First-principles data

Ta3CN (P3m1), (10-12) surface; DFT-r2SCAN; E_surf 2.41 J/m^2
TiCr3Al2(11-20) slab (P-3m1, #164); DFT-r2SCAN; E_surf 1.73 J/m^2
Ti7WCo16Si8(311) slab (Fm-3m, #225); DFT-r2SCAN; E_surf 2.85 J/m^2
MgBeSi2(201) slab (P42/nmc, #137); DFT-r2SCAN; E_surf 0.97 J/m^2
NaSrNbVO6(100) slab (I4122, #98); DFT-r2SCAN; E_surf 0.99 J/m^2
Li2GaGe (P-3m1), (01-11) surface; DFT-PBEsol; E_surf 0.52 J/m^2
TiN (F-43m), (111) surface; DFT-r2SCAN; E_surf 1.57 J/m^2
Li9Be2As2O2Cl3 (I4/mmm), (101) surface; DFT-r2SCAN; E_surf 0.55 J/m^2
AlPO4(210) slab (P-43m, #215); DFT-r2SCAN (remark: may be polar); E_surf 1.99 J/m^2
NaAgF2 (P3m1), (01-12) surface; DFT-r2SCAN (remark: perhaps lowered by a distortion); E_surf 0.51 J/m^2
ordered Sn0.5Ge0.5Te(110) slab (Pm, #6); r2SCAN+rVV10; E_surf 0.32 J/m^2
Ti2Pd2In(211) slab (P4/mbm, #127); DFT-r2SCAN; E_surf 1.62 J/m^2
Pd8AuAl2(40-3) slab (C2/m, #12); DFT-r2SCAN; E_surf 1.60 J/m^2
Ti2Cu3Al(10-11) slab (P63/mmc, #194); DFT-r2SCAN; E_surf 2.04 J/m^2
RhIrAl2(103) slab (P4/mmm, #123); DFT-r2SCAN; E_surf 2.25 J/m^2
ScAuSi(311) slab (F-43m, #216); DFT-r2SCAN (remark: may be polar); E_surf 1.57 J/m^2
BiTaCl8(001) slab (Pnma, #62); r2SCAN+rVV10; E_surf 0.09 J/m^2
Hf3Zn11 (Immm), (100) surface; DFT-r2SCAN; E_surf 1.59 J/m^2
Ca3Rh4Sn13(100) slab (Pm-3n, #223); DFT-r2SCAN; E_surf 0.76 J/m^2
BaSr3Ag4Bi4(0001) slab (P-3m1, #164); r2SCAN+rVV10; E_surf 0.83 J/m^2
LiBa3Sc2InAs2O5(116) slab (I-4m2, #119); DFT-r2SCAN; E_surf 1.02 J/m^2
Cs2MgTe2(111) slab (P-4m2, #115); r2SCAN+rVV10; E_surf 0.25 J/m^2
TiNb5C4(11-1) slab (C2/m, #12); DFT-r2SCAN; E_surf 2.65 J/m^2
Ti2NbSn (P42/mmc), (102) surface; DFT-r2SCAN; E_surf 1.81 J/m^2